First-principles data

Calculations on CaPu(PO4)2 (space group C2/m) with DFT (r2SCAN) yield a ΔH_f of -3.0 eV per atom.
Calculations on Zr2AuIn intermetallic (space group I4/mmm, no. 139) with DFT (r2SCAN) yield a ΔH_f of -0.5 eV per atom.
With DFT (r2SCAN), we obtain for the calcium nickel silicide CaNiSi3 (space group I4mm, no. 107) a ΔH_f of -0.5 eV per atom.
Calculations on Sr3ZnIn (space group Cmcm) with DFT (r2SCAN) yield a ΔH_f of -0.3 eV per atom.
With r2SCAN+rVV10, we obtain for Ba4BiP (space group P4/mmm) a ΔH_f of -1.0 eV per atom.
With r2SCAN+rVV10, we obtain for the strontium lead selenide Sr3PbSe4 (space group Pmmm, no. 47) a ΔH_f of -2.0 eV per atom.
Calculations on NaTl2YCl6 (space group P21/c) with r2SCAN+rVV10 yield a ΔH_f of -2.0 eV per atom.
With DFT (r2SCAN), we obtain for V2CuAl (space group P21/m) a ΔH_f of -0.2 eV per atom.
Calculations on Mg4Pt2InAl intermetallic (space group P-6m2, no. 187) with DFT (r2SCAN) yield a ΔH_f of -0.7 eV per atom.
Calculations on Hf2Ir2Au intermetallic (space group P4/mbm, no. 127) with DFT (r2SCAN) yield a ΔH_f of -0.8 eV per atom.
With DFT (r2SCAN), we obtain for AlH2P3O10 (space group P21/c, no. 14) a ΔH_f of -2.3 eV per atom.
Calculations on SrLaZn10 intermetallic (space group Pmmm, no. 47) with DFT (r2SCAN) yield a ΔH_f of -0.3 eV per atom.
Calculations on tricobalt boride (Co3B) (space group Cmcm, no. 63) with DFT (r2SCAN) yield a ΔH_f of -0.1 eV per atom.
Calculations on CaLa2Te4 (space group Cmcm) with r2SCAN+rVV10 yield a ΔH_f of -1.8 eV per atom.
With DFT (r2SCAN), we obtain for Cr2Ir3Zn intermetallic (space group P4/mmm, no. 123) a ΔH_f of -0.2 eV per atom.
Calculations on titanium(III) sulfide (Ti2S3) (space group C2/c, no. 15) with DFT (r2SCAN) yield a ΔH_f of -1.6 eV per atom.
Calculations on Fr4NaHg3F12 (space group Im-3m) with DFT (r2SCAN) yield a ΔH_f of -2.3 eV per atom.
With DFT (r2SCAN), we obtain for FeNi6Rh2 intermetallic (space group C2/m, no. 12) a ΔH_f of 0.0 eV per atom.
Calculations on the cadmium neptunium iodide CdNpI6 (space group P-31m, no. 162) with r2SCAN+rVV10 yield a ΔH_f of -0.9 eV per atom.
With r2SCAN+rVV10, we obtain for the potassium yttrium bismuth selenide K4Y3BiSe8 (space group R-3m, no. 166) a ΔH_f of -1.8 eV per atom.
Calculations on Ti2ON2 (space group P1) with DFT (r2SCAN) yield a ΔH_f of -2.1 eV per atom.
With DFT (r2SCAN), we obtain for Nb5SiB2 T2 phase a ΔH_f of -0.7 eV per atom.
Calculations on Sr3Mg7Ag2 (space group R-3m) with DFT (r2SCAN) yield a ΔH_f of -0.1 eV per atom.
With r2SCAN+rVV10, we obtain for the lanthanum rhenium bromide La10Re2Br15 (space group P-1, no. 2) a ΔH_f of -1.7 eV per atom.
Calculations on HfZr2Au4Sn4 (space group I-42m) with DFT (r2SCAN) yield a ΔH_f of -0.5 eV per atom.
Calculations on Ca2NiAl3 (space group R-3m) with DFT (r2SCAN) yield a ΔH_f of -0.3 eV per atom.
With DFT (r2SCAN), we obtain for the indium molybdenum selenide In2Mo15Se19 (space group R-3c, no. 167) a ΔH_f of -0.6 eV per atom.
With DFT (r2SCAN), we obtain for the potassium sodium zinc fluoride KNa2Zn2F7 (space group I4/mmm, no. 139) a ΔH_f of -2.8 eV per atom.
With r2SCAN+U, we obtain for the potassium titanium oxide KTi8O16 (space group P-1, no. 2) a ΔH_f of -3.2 eV per atom.
Calculations on Pd5Cu7 intermetallic (space group C2/m, no. 12) with DFT (r2SCAN) yield a ΔH_f of -0.1 eV per atom.
Calculations on Nb2V5Mo4 intermetallic (space group P-1, no. 2) with DFT (r2SCAN) yield a ΔH_f of 0.0 eV per atom.
Calculations on the calcium cobalt fluoride Ca2CoF7 (space group Pnma, no. 62) with r2SCAN+U yield a ΔH_f of -3.4 eV per atom.